rutile tin(IV) oxide | DD-RSH-CAM | theoretical E<sub>g</sub> 4.1 eV; vs measured: band gap 3.6 eV (tetragonal)
Ag<sub>2</sub>TeS<sub>2</sub>Se (010) surface (space group Cmc2<sub>1</sub>, No. 36), 4.2 Å thick film | r²SCAN | theoretical E<sub>g</sub> 1.3 eV
Ca<sub>5</sub>PdAu<sub>4</sub> (110) surface (space group P4/mmm, No. 123), 7.5 Å thick film | HSE | theoretical E<sub>g</sub> 0.0 eV
SnP<sub>2</sub>O<sub>6</sub>F<sub>2</sub> (space group P-3, No. 147) | HSEsol | theoretical E<sub>g</sub> 6.6 eV
Al<sub>4</sub>P<sub>3</sub>As (space group P3m1, No. 156) | HSE | theoretical E<sub>g</sub> 2.4 eV
BiAlO<sub>3</sub> (001) surface (space group Pcca, No. 54), 19.6 Å thick film | r2SCAN+D4 | theoretical E<sub>g</sub> 2.2 eV
Sr4Cu2Al3 (space group C2/m), (110) surface, 7.8 Å film | HSEsol | theoretical E<sub>g</sub> 0.0 eV
MgZrZn<sub>2</sub> (110) surface (space group Fm-3m, No. 225), 16.1 Å thick film | HSE | theoretical E<sub>g</sub> 0.0 eV
Nb<sub>5</sub>V (010) surface (space group C2/m, No. 12), 13.6 Å thick film | optB88-vdW | theoretical E<sub>g</sub> 0.0 eV
Zr<sub>2</sub>TiVTe<sub>8</sub> (space group C2/m, No. 12) | r2SCAN+D3(BJ) | theoretical E<sub>g</sub> 0.0 eV
FeTeO<sub>3</sub>F (001) surface (space group P2<sub>1</sub>/c, No. 14), 18.5 Å thick film | HSE (remark: not the ground state) | theoretical E<sub>g</sub> 2.6 eV
CsGaC2O6 (space group P-1) | TPSS | theoretical E<sub>g</sub> 4.0 eV
strontium selenite (100) surface (space group Pnma, No. 62), 18.7 Å thick film | HSE | theoretical E<sub>g</sub> 5.2 eV
MgTi4InN2 (space group P-6m2), (11-20) surface, 7.6 Å film | GGA-PBEsol | theoretical E<sub>g</sub> 0.0 eV
Zr<sub>4</sub>AuAg (110) surface (space group P4/mmm, No. 123), 4.6 Å thick film | HSE | theoretical E<sub>g</sub> 0.0 eV
LuSb₅TeO₁₂ (space group P1) | r2SCAN+rVV10 | theoretical E<sub>g</sub> 3.0 eV